the CsCl-type RuAl Σ3 (111)[11̄0] symmetric tilt boundary with Mg replacing Ru (6.49 solute atoms per nm²) was studied in r2SCAN (remark: the solute changed the boundary's structure), where its minimum Mg–Ru separation equals 2.65 Å, its minimum Mg–Al separation equals 2.79 Å, its Bader charge of the Mg solute equals 1.59 e and its GB expansion along the plane normal, referenced to the clean GB equals 0.16 Å.